| Formula | Symmetry | System | Method | Result |
|---|---|---|---|---|
| Ag3In3PbSb | Pm | - | LAK | near-Fermi-level density of states (DOS, window half-width ≈ 0.2 eV) 0.378 states/eV per atom |
| Co2NiMn | I4/mmm | - | rSCAN | near-Fermi-level density of states (DOS, window half-width ≈ 0.2 eV) 0.786 states/eV per atom; ⟨vF⟩ 2.816 10⁵ m/s; spin polarization around the Fermi energy -63.80 %; maximum spin magnetic moment on a single atom 3.617 Bohr magnetons |
| AuO2 | P42/mnm | - | LDA | near-Fermi-level density of states (DOS, window half-width ≈ 0.2 eV) 0.389 states/eV per atom |
| Ni3Cu3Sn2 | R-3m | - | r2SCAN | near-Fermi-level density of states (DOS, window half-width ≈ 0.2 eV) 0.415 states/eV per atom |
| hcp Mg | P63/mmc | at 0.5 GPa | r2SCAN | near-Fermi-level density of states (DOS, window half-width ≈ 0.2 eV) 0.382 states/eV per atom; ħω_p (directional average) 7.392 eV; in-plane Drude plasma frequency 7.165 eV; intraband plasma frequency ωp (E ∥ c) 7.827 eV; orientationally averaged ρλ figure of merit 10.43 10⁻¹⁶ Ω m²; (ρλ)_ab 10.91 10⁻¹⁶ Ω m² |
| ScHfCu2 | P4/mmm | [100] axis strained uniaxially by +0.5% | PBE | near-Fermi-level density of states (DOS, window half-width ≈ 0.2 eV) 1.145 states/eV per atom; strain energy per atom 0.071 meV/atom; uniaxial stress σ (positive in tension) 0.246 GPa |
| Hf2ZrNiSi4 | Pm | - | PBEsol | near-Fermi-level density of states (DOS, window half-width ≈ 0.2 eV) 0.487 states/eV per atom |
| Zr2CO | R-3m | under an applied pressure of 7.5 GPa | LAK | near-Fermi-level density of states (DOS, window half-width ≈ 0.2 eV) 0.268 states/eV per atom; ⟨vF⟩ 7.275 10⁵ m/s |
| Pb2GeSi5 | Cm | -3% uniaxial strain along [010] | r2SCAN | near-Fermi-level density of states (DOS, window half-width ≈ 0.2 eV) 0.071 states/eV per atom; strain energy per atom 8.160 meV/atom; uniaxial stress σ (positive in tension) -3.484 GPa |
| cubic SrNbO3 | - | (110) plane strained biaxially by +1.5%, remaining dimensions unchanged | PBE | near-Fermi-level density of states (DOS, window half-width ≈ 0.2 eV) 0.260 states/eV per atom; strain energy per atom 6.757 meV/atom; average in-plane stress (σxx + σyy)/2 (tensile > 0) 5.518 GPa |
| actinium dihydride | Fm-3m | - | PBEsol | near-Fermi-level density of states (DOS, window half-width ≈ 0.2 eV) 0.300 states/eV per atom; ⟨vF⟩ 5.697 10⁵ m/s |
| HfZr | P-6m2 | under an applied pressure of 1.5 GPa | PBE | near-Fermi-level density of states (DOS, window half-width ≈ 0.2 eV) 0.902 states/eV per atom; ⟨vF⟩ 3.100 10⁵ m/s |
| Fe2PdPt3Ni2 | Pmmm | - | PBEsol | near-Fermi-level density of states (DOS, window half-width ≈ 0.2 eV) 0.818 states/eV per atom; spin polarization around the Fermi energy -54.57 %; maximum spin magnetic moment on a single atom 3.192 Bohr magnetons |
| Ti2OTeCl2 | Pmm2 | - | rev-vdW-DF2 | near-Fermi-level density of states (DOS, window half-width ≈ 0.2 eV) 0.575 states/eV per atom |
| purple plague (AuAl2) | Fm-3m | - | PBEsol+D3(BJ) | near-Fermi-level density of states (DOS, window half-width ≈ 0.2 eV) 0.299 states/eV per atom; ⟨vF⟩ 11.00 10⁵ m/s; Voigt–Reuss–Hill shear modulus 42.76 GPa; modulus of elasticity (Hill average) 115.1 GPa; C11 164.9 GPa; C12 104.5 GPa |
| GeSn4C | P3m1 | - | PBEsol | near-Fermi-level density of states (DOS, window half-width ≈ 0.2 eV) 0.391 states/eV per atom |